{"compound": "RbPuTe2", "space_group": "P63/mmc", "method": "r2SCAN+rVV10", "formation energy relative to the convex hull [meV per atom]": 0.0, "E_coh per atom [eV/atom]": 3.84, "density [g/cm³]": 6.29, "formation energy per atom including spin-orbit coupling [eV/atom]": -1.426}